Q: What does OFR2 give for a neutral Se antisite on the Pd site in Pd2Se3 (R-3c) (30-atom supercell)?
A: The electronic DOS in a window of about ±0.4 eV centered on the Fermi energy is 0.518 states/eV per atom.

Task: estimate the HSE06 result for O replacing N in Sc3AlN2 (P6_3/mmc) (site fraction 1/16).
Answer: electronic DOS in a window of about ±0.4 eV centered on the Fermi energy 0.260 states/eV per atom